Crystal & Symmetry & Functional & Remark & ΔH$_{f}$ [eV per atom] \\
\hline
Ga2AlPAs2 & I-4m2 & PET-OMAD-S (machine-learned potential) & - & -0.37 \\
SnPbSSe & P3m1, No. 156 & DFT (LDA) & doubtful: it includes the strain energy of another functional's geometry & -0.37 \\